First-principles data

When neutral Mo on the W site (site 2 of 3) in ordered W₀.₇₅Mo₀.₂₅S₁.₂₅Te₀.₇₅ (P3m1) (36-site supercell) is calculated with HISS, the computed energy of the lowest unoccupied state relative to the highest occupied state is 0.040 eV.
When neutral Cl on the Au site in Rb₂CuAuCl₆ (I4/mmm) (40-site supercell) is calculated with PBEsol+D3(BJ) (remark: doubtful), the computed energy of the lowest unoccupied state relative to the highest occupied state is 0.000 eV.
We ran DD-RSH-CAM on a neutral vacancy on the P sublattice in TaPO₅ (P4/nmm) (28-site supercell) and found that its computed energy of the lowest unoccupied state relative to the highest occupied state is 2.462 eV and its M_tot per cell is 5 μB.
When a neutral As interstitial in In4PAsSb2 (I-42m) (32-atom cell) is calculated with BEEF-vdW, the computed energy of the lowest unoccupied state relative to the highest occupied state is 0.000 eV.
When a neutral vacancy on the Ge sublattice (site 1 of 4) in Y₄Ge₇ (P2₁) (44-site supercell) is calculated with DFT-HSE06, the computed energy of the lowest unoccupied state relative to the highest occupied state is 0.000 eV.
We ran vdW-DF2 on neutral Zn on the Se site (next to 4 Zn) in ordered Hg₀.₅Zn₀.₅Se₀.₇₅Te₀.₂₅ (P4̄m2) (32-site supercell) (remark: doubtful: the moment doesn't fit the electron count, so bands are partly filled on this k-mesh) and found that its computed energy of the lowest unoccupied state relative to the highest occupied state is 0.000 eV.
We ran vdW-DF3-opt1 on Mg substituting for Ga (site 1 of 2) in GaB₂P₃ (P3m1) (1/8 substitution) and found that its computed energy of the lowest unoccupied state relative to the highest occupied state is 0.000 eV.
We ran vdW-DF-cx on P substituting for In in wurtzite InN (P63mc) (1 in 24) and found that its computed energy of the lowest unoccupied state relative to the highest occupied state is 0.000 eV.
When Pd substituting for Pt (site 2 of 2) in PtSi₃As₂ (P1) (1/6 substitution) is calculated with DFT-PBEsol, the computed energy of the lowest unoccupied state relative to the highest occupied state is 0.148 eV.
We ran SOGGA11 on a neutral In interstitial in In5NP2As2 (Cm) (30-atom cell) and found that its computed energy of the lowest unoccupied state relative to the highest occupied state is 0.000 eV.
When a neutral vacancy on the Nb sublattice in Li₅NbO₅ (C2/c) (44-site supercell) is calculated with DFT-PBEsol, the computed energy of the lowest unoccupied state relative to the highest occupied state is 0.152 eV.
We ran DFT-HSE06 on Ge substituting for Bi in BiGaO3 (Pmc21) (1 in 6) and found that its computed energy of the lowest unoccupied state relative to the highest occupied state is 1.327 eV, its M_tot per cell is 1 μB and its highest spin moment of any atom is 0.184 μB.
When V substituting for Hf in HfSiO4 (I41/amd) (25% V) is calculated with DFT-PBEsol, the computed energy of the lowest unoccupied state relative to the highest occupied state is 0.479 eV.
When As substituting for Se in Pb₂SnS₂Se (P3̄m1) (1/4 substitution) is calculated with vdW-DF2, the computed energy of the lowest unoccupied state relative to the highest occupied state is 0.000 eV.
When Al substituting for Ga (next to 3 P and 1 Sb) in In₂Ga₄P₃Sb₃ (P3m1) (x_Al = 25%) is calculated with DFT-HSE06, the computed energy of the lowest unoccupied state relative to the highest occupied state is 0.000 eV.
We ran optB88-vdW on Se substituting for S (site 1 of 3) in MoSTe (P3m1) (1 in 12) and found that its computed energy of the lowest unoccupied state relative to the highest occupied state is 0.000 eV.
When BaLaNiBiO₆ (Cm) is calculated with DFT-PBEsol, the computed energy of the lowest unoccupied state relative to the highest occupied state is 0.024 eV.
We ran DFT-r2SCAN on a neutral vacancy on the S sublattice (site 2 of 6) in Ti₂Sn₃S₆Se₄ (P3m1) (45-site supercell) and found that its computed energy of the lowest unoccupied state relative to the highest occupied state is 0.000 eV.
When Te substituting for Br in RbMgSbBr₆ (P312) (x_Te = 5.56%) is calculated with DD-r2SCANH, the computed energy of the lowest unoccupied state relative to the highest occupied state is 2.719 eV, the M_tot per cell is 1 μB and the highest spin moment of any atom is 0.614 μB.
We ran DD-r2SCANH on a neutral Nb vacancy (4-fold site) in MgTiNb2O8 (C2) (24-atom cell) (remark: doubtful: the result may have an error that comes from the set-up or the analysis) and found that its computed energy of the lowest unoccupied state relative to the highest occupied state is 0.000 eV.
When neutral Al on the Sb site (next to 3 Al and 1 Ga) in ordered Ga₀.₂Al₀.₈P₀.₂Sb₀.₈ (Cm) (30-site supercell) is calculated with DFT (LDA), the computed energy of the lowest unoccupied state relative to the highest occupied state is 0.000 eV.
We ran DSH on Ga substituting for Zr in ZrS3 (P21/m) (1 in 8) and found that its computed energy of the lowest unoccupied state relative to the highest occupied state is 1.098 eV, its M_tot per cell is 1 μB and its highest spin moment of any atom is 0.154 μB.
When Sb substituting for Se (site 4 of 4) in BeZn3Se4 (R3m) (1 in 16) is calculated with DFT-HSE06, the computed energy of the lowest unoccupied state relative to the highest occupied state is 0.000 eV.
We ran DFT-PBEsol on Mo substituting for Y in thortveitite-type YDS (1/6 substitution) and found that its computed energy of the lowest unoccupied state relative to the highest occupied state is 1.580 eV.